First-principles data

Q: What does HSE06-D3(BJ)//r2SCAN+rVV10 give for MoCl5 adsorbed on a full inhibitor layer of aniline (bound by aniline + OH* → C6H6N* + H2O; 4.6 per nm²) on m-HfO2(-111) with surface hydroxyls present as bridging OH (2.3 nm⁻²) and terminal OH (2.3 nm⁻²) (1.31 nm² surface unit cell) (remark: not checked against measurements)?
A: The non-dissociative adsorption energy (negative if bound) is -0.66 eV.